First-principles data

Calculations on TaNbAsP [Pmm2] (4/4 superlattice) with DFT-PBEsol yield a mean separation ⟨d⟩ between tantalum and its 6 closest neighbors of 2.562 Å.